Simulation summary

1. Sr5Te2S2Se [C2/m]: r²SCAN longitudinal speed of sound in a polycrystal 4.272 km/s, transverse speed of sound in a polycrystal 2.531 km/s, elastic Debye temperature 262.5 K
2. Cs2MgI3Cl [Immm]: EV93 (remark: doubtful) hole mass (harmonic mean over directions) 4.830 m_e
3. CaLaZn [I4mm]: HSE06 volume 31.6 Å³ per atom
4. LuAlB2O6 [R-3]: PBEsol volume 9.5 Å³ per atom
5. ordered Cs0.5Rb1.5Te [P-4m2]: PBEsol volume 51.7 Å³ per atom
6. skippenite (Bi2Se2Te), biaxially strained by -1.5% in the (0001) plane: SCAN+rVV10 energy relative to the unstrained cell 3.711 meV/atom, mean in-plane stress, positive in tension -1.247 GPa
7. TiMo3C2P2 [P3m1]: PBEsol volume 12.3 Å³ per atom
8. ScRhCuSi2 [I-4m2]: r²SCAN density of states within about 0.2 eV of the Fermi level 0.598 states/eV per atom, Drude plasma energy (mean over directions) 4.867 eV, Drude plasma energy (in the basal plane) 4.152 eV, Drude plasma energy (along c) 6.050 eV, resistivity times mean free path, ρλ (mean over directions) 10.68 10⁻¹⁶ Ω m², resistivity times mean free path, ρλ (in the basal plane) 14.17 10⁻¹⁶ Ω m²
9. FeRh3Al2 [P4/mmm], under uniaxial strain of -1.5% in the [100] direction: r²SCAN lowest optical phonon at the zone centre (negative if imaginary) 119.7 cm⁻¹
10. Zr6CdAg [Pm-3]: PBEsol (remark: without LO-TO splitting) highest zone-center phonon 231 cm⁻¹
11. Ga4NP2Sb [R3m]: r²SCAN density of states within about 0.2 eV of the Fermi level 0.117 states/eV per atom
12. TaTiW2 [Imm2]: HSE06 density of states within about 0.2 eV of the Fermi level 0.706 states/eV per atom, mean Fermi velocity 5.006 10⁵ m/s